Computed values

Within HSE06, monoclinic SrCa2O6 in C2, #5 is found to have a calculated least direct gap of 5.63 eV.
rhombohedral NH4GeBr3 in R3, #146 was studied in HSE06, where its calculated band gap equals 2.12 eV.
monoclinic Pb2BO3F in Cm, #8 was studied in r2SCAN, where its density equals 6.81 g/cm³, its energy above competing phases equals 32 meV/atom and its cohesive energy equals 5.06 eV/atom.
orthorhombic Ni2Li2NaN2 in Cmmm, #65 was studied in r2SCAN+rVV10, where its formation energy equals -0.30 eV per atom.
Within r2SCAN+rVV10, orthorhombic Na2PoTe in Cmcm, #63 is found to have a density of 4.77 g/cm³, an energy above competing phases of 92 meV/atom and a cohesive energy of 2.55 eV/atom.
Within r2SCAN, rhombohedral InAuS2 in R-3m, #166 is found to have a density of 6.53 g/cm³.
GeTe in R-3m was studied in r2SCAN+rVV10, where its density equals 5.84 g/cm³, its cohesive energy equals 3.35 eV/atom and its states at Fermi level equals 0.034 per eV per atom. As measured, GeTe (R3m) has a density of 6.14 g/cm³ and a cohesive energy of 589 kJ/mol (heats of formation).
tetragonal TcThPO in P4/nmm, #129 was studied in PBEsol, fully quasi-harmonic, where its mean linear thermal expansion at 300 K in the full quasi-harmonic approximation by PBEsol equals 7.2 10⁻⁶/K.
Within HSE06+D3, monoclinic Hg3AgTe3I in Cm, #8 is found to have a net magnetic moment of 0.00 μB per atom.
Within r2SCAN, of the electrons alone, at long wavelengths, monoclinic GeSi2O6 in C2, #5 is found to have a refractive index of 1.593 and a birefringence of 0.012.
rhombohedral HgCa2O3 in R-3m, #166 (temperature: 300) was studied in Boltzmann equation in PET-MAD (on a structure that the potential relaxed and DFT didn't), where its mean lattice thermal conductivity at 300 K by the Boltzmann equation in a learned potential equals 9.20 W/(m K), its lattice thermal conductivity in its best direction at 300 K by the Boltzmann equation in a learned potential equals 10.90 W/(m K), its lattice thermal conductivity in its worst direction at 300 K by the Boltzmann equation in a learned potential equals 8.30 W/(m K), its ratio of the best direction's lattice thermal conductivity to the worst's at 300 K by the Boltzmann equation in a learned potential equals 1.31, its mean lattice thermal conductivity with one isotope of each element at 300 K by the Boltzmann equation in a learned potential equals 9.30 W/(m K) and its mean width of the phonons, as a share of their frequency, at 300 K by the Boltzmann equation in a learned potential equals 2.2 %.
hexagonal MoTaTe2 in P-6, #174 was studied in r2SCAN+rVV10, where its net magnetic moment equals 0.00 μB per atom.